Simulation summary

According to Boltzmann equation in r²SCAN, ordered HgGeAs0.5P1.5 (C2) (remark: without scattering by electrons) has a lattice thermal conductivity anisotropy κ_max/κ_min at 300 K (r2SCAN) of 1.13, a lattice thermal conductivity along the least conductive direction at 300 K (r2SCAN) of 1.77 W/m·K and a Tr(κL)/3 at 300 K from DFT (r2SCAN) and the Boltzmann transport equation of 1.88 W/m·K. According to Boltzmann equation in r²SCAN, Mn2BaP2 (I4/mmm) (remark: without scattering by spins) has a lattice thermal conductivity anisotropy κ_max/κ_min at 300 K (r2SCAN) of 1.96, a lattice thermal conductivity along the least conductive direction at 300 K (r2SCAN) of 3.47 W/m·K and a Tr(κL)/3 at 300 K from DFT (r2SCAN) and the Boltzmann transport equation of 5.70 W/m·K. At the Boltzmann equation in r²SCAN level, Cu2GeTe2Se (Cmc21) (remark: without scattering by electrons) shows a lattice thermal conductivity anisotropy κ_max/κ_min at 300 K (r2SCAN) of 1.2, a lattice thermal conductivity along the least conductive direction at 300 K (r2SCAN) of 4.46 W/m·K and a Tr(κL)/3 at 300 K from DFT (r2SCAN) and the Boltzmann transport equation of 4.84 W/m·K. According to Boltzmann equation in r²SCAN, orthorhombic yttrium chromite (remark: without scattering by spins) has a lattice thermal conductivity anisotropy κ_max/κ_min at 300 K (r2SCAN) of 1.02, a lattice thermal conductivity along the least conductive direction at 300 K (r2SCAN) of 9.59 W/m·K and a Tr(κL)/3 at 300 K from DFT (r2SCAN) and the Boltzmann transport equation of 9.66 W/m·K. According to Boltzmann equation in r²SCAN, SnY4N3 (P63/mmc) (remark: without scattering by electrons; metallic, and in good metals electrons carry most of the heat; the lattice part leaves out scattering by electrons, so may be too high) has a lattice thermal conductivity anisotropy κ_max/κ_min at 300 K (r2SCAN) of 1.86, a lattice thermal conductivity along the least conductive direction at 300 K (r2SCAN) of 5.11 W/m·K and a Tr(κL)/3 at 300 K from DFT (r2SCAN) and the Boltzmann transport equation of 8.04 W/m·K. At the Boltzmann equation in r²SCAN level, CrSc3O6 (R-3) (remark: without scattering by spins) shows a lattice thermal conductivity anisotropy κ_max/κ_min at 300 K (r2SCAN) of 1.13, a lattice thermal conductivity along the least conductive direction at 300 K (r2SCAN) of 17.35 W/m·K and a Tr(κL)/3 at 300 K from DFT (r2SCAN) and the Boltzmann transport equation of 18.80 W/m·K. At the Boltzmann equation in r²SCAN level, Al7YN8 (Cm) shows a lattice thermal conductivity anisotropy κ_max/κ_min at 300 K (r2SCAN) of 1.1, a lattice thermal conductivity along the least conductive direction at 300 K (r2SCAN) of 39.17 W/m·K, a mean relative phonon linewidth at 300 K (r2SCAN) of 0.4 % and a Tr(κL)/3 at 300 K from DFT (r2SCAN) and the Boltzmann transport equation of 41.05 W/m·K. According to Boltzmann equation in r²SCAN, In3Y7N2 (Cmmm) (remark: without scattering by electrons; metallic, and in good metals electrons carry most of the heat; the lattice part leaves out scattering by electrons, so may be too high) has a lattice thermal conductivity anisotropy κ_max/κ_min at 300 K (r2SCAN) of 2.64, a lattice thermal conductivity along the least conductive direction at 300 K (r2SCAN) of 2.31 W/m·K and a Tr(κL)/3 at 300 K from DFT (r2SCAN) and the Boltzmann transport equation of 4.82 W/m·K. At the Boltzmann equation in r²SCAN level, SnCu2Se2S (Cmc21) (remark: without scattering by electrons) shows a lattice thermal conductivity anisotropy κ_max/κ_min at 300 K (r2SCAN) of 1.16, a lattice thermal conductivity along the least conductive direction at 300 K (r2SCAN) of 5.13 W/m·K and a Tr(κL)/3 at 300 K from DFT (r2SCAN) and the Boltzmann transport equation of 5.50 W/m·K. According to Boltzmann equation in r²SCAN, MoHfN2 (Pnma) (remark: without scattering by electrons; metallic, and in good metals electrons carry most of the heat; the lattice part leaves out scattering by electrons, so may be too high) has a lattice thermal conductivity anisotropy κ_max/κ_min at 300 K (r2SCAN) of 2.31, a lattice thermal conductivity along the least conductive direction at 300 K (r2SCAN) of 9.58 W/m·K and a Tr(κL)/3 at 300 K from DFT (r2SCAN) and the Boltzmann transport equation of 13.83 W/m·K.